{"formula": "substitutional Se on the N site (Se_N) in freestanding monolayer h-BN", "xc": "rev-vdW-DF2", "remark": "depends on the cell's size; a lower bound, as the guest's own compounds aren't counted; not checked against measurements", "neutral defect formation energy under B-rich conditions, with μ_Se referenced to solid Se [eV]": 3.05, "neutral defect formation energy under N-rich conditions, with μ_Se referenced to solid Se [eV]": 5.60}
{"formula": "free-standing InSe monolayer with Sb at the In site", "xc": "r2SCAN+rVV10", "remark": "not checked against measurements", "ΔHf for q = 0 with solid Sb and solid In as reservoirs [eV]": 2.22}
{"formula": "Re on Mo's site beside an adatom of H in free-standing monolayer 2H-MoS2", "xc": "DFT-HSE06", "remark": "a hybrid suits the metal reservoir poorly; not checked against measurements", "formation energy when neutral (from hcp Re, H2 gas and bcc Mo) [eV]": 2.64}
{"formula": "Rh substituting for Pd in freestanding pentagonal-structured monolayer PdSe2", "xc": "DFT-HSE06", "remark": "a hybrid suits the metal reservoir poorly; a lower bound, as the guest's own compounds aren't counted; not checked against measurements", "defect formation energy in the neutral charge state, Se-rich limit, bulk fcc Rh as the Rh reservoir [eV]": -0.77, "defect formation energy in the neutral charge state, Pd-rich limit, bulk fcc Rh as the Rh reservoir [eV]": 0.53}
{"formula": "substitutional N on the Se site in freestanding 1T-SnSe2 monolayer", "xc": "r2SCAN+rVV10", "remark": "not checked against measurements", "defect formation energy in the neutral charge state, with chemical potentials set by N2 gas and solid Se [eV]": 2.70}
{"formula": "free-standing single layer of 1T-HfS2 with one adsorbed sodium atom", "xc": "r2SCAN+rVV10", "remark": "depends on the cell's size; not checked against measurements", "defect formation energy in the neutral charge state, with the Na chemical potential set by bcc Na [eV]": -1.32}
{"formula": "Co_W with an adjacent Se vacancy in freestanding single-layer 2H-WSe2", "xc": "r2SCAN+rVV10", "remark": "not checked against measurements", "formation energy when neutral (from hcp Co, bcc W and solid Se) [eV]": 4.56}
{"formula": "an adatom of F on free-standing monolayer 1T-SnS2", "xc": "rev-vdW-DF2", "remark": "the same atoms are lower as another defect; not checked against measurements", "neutral-state formation energy with gaseous F2 as the reference phase [eV]": -0.78}
{"formula": "sulfur occupying one tungsten site in a single layer of 2H-WS2 in vacuum with both in-plane lattice constants expanded by 4%", "xc": "r2SCAN+rVV10", "remark": "not checked against measurements", "formation energy when neutral (from α-S and bcc W) [eV]": 5.08, "formation energy at q = 0 under tungsten-rich conditions [eV]": 6.28, "formation energy at q = 0 under sulfur-rich conditions [eV]": 2.69}
{"formula": "P replacing one S atom in an isolated Janus MoSSe monolayer of 2H type", "xc": "r2SCAN+rVV10", "remark": "not checked against measurements", "formation energy when neutral (from black P and α-S) [eV]": 1.93}
{"formula": "free-standing single layer of 1T-PtSe2 with one adsorbed aluminum atom", "xc": "DFT-HSE06", "remark": "depends on the cell's size; the same atoms are lower as another defect; a hybrid suits the metal reservoir poorly; not checked against measurements", "uncharged-defect formation energy (μ_Al from bulk fcc Al) [eV]": 1.07}
{"formula": "Re_Mo with an adjacent Se vacancy in freestanding single-layer 2H-MoSe2", "xc": "rev-vdW-DF2", "remark": "a lower bound, as the guest's own compounds aren't counted; not checked against measurements", "neutral defect formation energy under Mo-rich conditions, with μ_Re referenced to hcp Re [eV]": 2.89, "neutral defect formation energy under Se-rich conditions, with μ_Re referenced to hcp Re [eV]": 1.97}